GGA-PBE predicts that ScVB4 (Pmmm) has a density of states within about 0.4 eV of the Fermi level of 0.239 states/eV per atom.
LDA gives a neutral Va$_\text{Si}$ center (next to 4 Si) in Si$_{4}$Ge$_{3}$Sn (P3m1) (32-atom cell) a density of states within about 0.4 eV of the Fermi level of 0.183 states/eV per atom.